First-principles data

## TiRh7 (space group Fm-3m), +2% biaxial strain in the (110) plane
r2SCAN results
mean in-plane stress, positive in tension: 10.32 GPa

## In5Ga3Te8 (space group Pm), +1.5% biaxial strain in the (001) plane, other dimensions held
PBEsol results
mean in-plane stress, positive in tension: 1.384 GPa